{"compound": "TeSe2", "space_group": "P21", "method": "r2SCAN+rVV10", "effective hole mass m_h along the reciprocal axis a* [m_e]": 0.28, "m*_h,b [m_e]": 0.43, "m*_h,∥c [m_e]": 0.43}
{"compound": "FeIn2SnO6", "space_group": "P1", "method": "r2SCAN+U", "hole effective mass at 26° from [01−1] [m_e]": 30}
{"compound": "Ag2TcCl6", "space_group": "R-3", "method": "r2SCAN+rVV10", "m_h* (ab plane) [m_e]": 4.3, "m*_h,∥c [m_e]": 3.2}
{"compound": "CuSnBr3", "space_group": "C2/m", "method": "r2SCAN+rVV10", "m*_h,b [m_e]": 3.0, "m_h* (⊥ ab plane) [m_e]": 14, "hole effective mass along the a axis [m_e]": 19}
{"compound": "Rb2CuAs", "space_group": "Cmcm", "method": "r2SCAN+rVV10", "m*_h,b [m_e]": 2.7, "hole effective mass along the a axis [m_e]": 3.5, "m*_h,∥c [m_e]": 3.7}
{"compound": "Tl2MnPuCl8", "space_group": "P2/m", "method": "r2SCAN+U+rVV10", "m*_h,b [m_e]": 1.5, "m_h* (13° from a) [m_e]": 1.9, "m_h* (13° from c*) [m_e]": 9.9}
{"compound": "RbEuP4O12", "space_group": "P2_1/c", "method": "r2SCAN meta-GGA", "m_h* (3° from a) [m_e]": 25, "m*_h,b [m_e]": 34}
{"compound": "Cs2ThF6", "space_group": "Immm", "method": "r2SCAN meta-GGA", "hole effective mass along the a axis [m_e]": 3.7, "m*_h,b [m_e]": 9.6}
{"compound": "Na3Mn2USe6", "space_group": "C2/m", "method": "r2SCAN meta-GGA", "m*_h,b [m_e]": 0.59, "m_h* (4° from a) [m_e]": 0.72, "m_h* (4° from c*) [m_e]": 5.7}
{"compound": "Sr2Fe2OSe2F2", "space_group": "I4/mmm", "method": "r2SCAN meta-GGA", "m_h* (ab plane) [m_e]": 3.8}
{"compound": "BaAg2SiTeS3", "space_group": "P1", "method": "r2SCAN+rVV10", "hole effective mass at 19° from [111] [m_e]": 0.31, "m_h* (12° from a) [m_e]": 0.42, "hole effective mass at 9° from [01−1] [m_e]": 0.91}
{"compound": "KLiBaBr4", "space_group": "P21/m", "method": "r2SCAN+rVV10", "m*_h,b [m_e]": 0.44, "m_h* (9° from a) [m_e]": 11, "m_h* (9° from c*) [m_e]": 14}
{"compound": "Cs2CeAc2S6", "space_group": "C2/m", "method": "r2SCAN+rVV10", "m*_h,b [m_e]": 1.7, "m_h* (13° from a) [m_e]": 1.7, "m_h* (13° from c*) [m_e]": 6.8}
{"compound": "Sr2ZnF6", "space_group": "P2_1/c", "method": "r2SCAN meta-GGA", "effective hole mass along a direction tilted 6° from the c axis [m_e]": 15, "m*_h,b [m_e]": 22}
{"compound": "Na2CdSnS4", "space_group": "I-4", "method": "r2SCAN+rVV10", "m_h* (ab plane) [m_e]": 1.5, "m*_h,∥c [m_e]": 0.60}
{"compound": "AuSnSbTe3", "space_group": "P21/m", "method": "r2SCAN+rVV10", "m*_h,b [m_e]": 0.080, "hole effective mass at 5° from [101] [m_e]": 0.40, "hole effective mass at 5° from [10−1] [m_e]": 2.5}
{"compound": "Na3RhF7", "space_group": "Cm", "method": "r2SCAN meta-GGA", "m*_h,b [m_e]": 13, "m_h* (7° from a) [m_e]": 14, "m_h* (7° from c*) [m_e]": 49}
{"compound": "HgCdNiF6", "space_group": "P-31c", "method": "r2SCAN+U", "m_h* (ab plane) [m_e]": 16, "m*_h,∥c [m_e]": 12}
{"compound": "C12H25NO13", "space_group": "P1", "method": "r2SCAN+rVV10", "hole effective mass at 8° from [1−10] [m_e]": 3.6, "hole effective mass at 2° from [110] [m_e]": 14, "m_h* (⊥ ab plane) [m_e]": 31}
{"compound": "C28H32CdO9", "space_group": "C2", "method": "r2SCAN+rVV10", "m*_h,b [m_e]": 32}
{"compound": "KB5O6(OH)4·2H2O", "space_group": "Aea2", "method": "r2SCAN+rVV10", "hole effective mass along the a axis [m_e]": 7.6, "m*_h,b [m_e]": 14, "m*_h,∥c [m_e]": 14}
{"compound": "C26H22MnN12", "space_group": "P-1", "method": "r2SCAN+rVV10", "effective mass of holes at 4° to the b-axis [m_e]": 34}
{"compound": "SnS", "space_group": "P4/nmm", "method": "r2SCAN+rVV10", "m_h* (ab plane) [m_e]": 1.2, "m*_h,∥c [m_e]": 0.31, "measured": "SnS (orthorhombic, Pnma): hole mass = 0.2 m_e (single crystal, in the basal plane, infrared free-carrier reflection), hole mass = 0.95 m_e (density-of-states)"}
{"compound": "MgZnMo2N4", "space_group": "P-3m1", "method": "r2SCAN meta-GGA", "m_h* (ab plane) [m_e]": 0.60, "m*_h,∥c [m_e]": 0.94}